Calculated properties

formula & space group & theory & remark & total energy with respect to the Pmm2 configuration with 46% unlike-atom pairs [meV/atom] \\
\hline
HfZrMo2N4 & C2 & DFT-PBE & doubtful: it includes the strain energy of another functional's geometry & -130.7 \\